Calculated properties

orthorhombic perovskite SrSnO₃ (space group Pnma) was studied in HSE, where its net magnetic moment equals 0.00 μB per atom.
ScRhGa₃(210) (space group Pm3̄m) was studied in r²SCAN, where its surface energy equals 1.43 J/m².
ZrTiTe₄ (space group P2/m) was studied in the Boltzmann equation for a metal (r2SCAN, scaled by Ziman's formula, with PBEsol's spin-orbit correction), where its phonon-limited resistivity at 77 K by Ziman's formula in r2SCAN, with any correction for spin-orbit coupling equals 38.67 μΩ cm.
LiBa₄Ag₃ (space group Pmm2) was studied in isotropic Eliashberg theory in r2SCAN, where its superconducting temperature by isotropic Eliashberg theory equals 0.0 K.